DFT results

Formula  Case  Functional  Greatest force pulling the Cl back [eV/Å]  Rise of the Cl at the greatest force [Å]  Angle of its flight from the normal (as the Cl comes clear) [degrees]  Kinetic energy of its lateral motion (as the Cl comes clear) [eV]  Kinetic energy of the slab (as the Cl comes clear) [eV]  Largest displacement in the slab (as the Cl comes clear) [Å]
H-terminated Si0.5Ge0.5(100)-(2×1), one H per dimer atom, with Cl replacing H at 4.9 nm⁻²  recoil ejection of Cl from the surface, 3.997 eV Cl recoil perpendicular to and away from the surface, outermost site, 1 Cl–Ge surface bond, cell area 1.22 nm², 0 K, one run  r²SCAN molecular dynamics  2.27  0.58  18  0.05  0.14  0.38
initially bare TiN(111), ending in Ti, then modified (N replaced by 3 Cl: 1.1 per nm²)  recoil ejection of Cl from the surface, outermost surface Cl, 3-fold coordinated to Ti, one run after a 5.44 eV kick straight out along the normal, lateral cell area 0.93 nm², 0 K  r²SCAN molecular dynamics  2.37  0.78  5  0.01  0.09  0.13